Computed values

Compound; Symmetry; Functional; Static dielectric constant
Na4WO5; P-1; DFT (r2SCAN); 12
Ba2Hf3O8; C2/m; DFT (r2SCAN); 16
Mn2GaCrO6; P1, #1; r2SCAN+U and HSE06; 13
Mn2CrTaO6; R3, #146; r2SCAN+U and HSE06; 22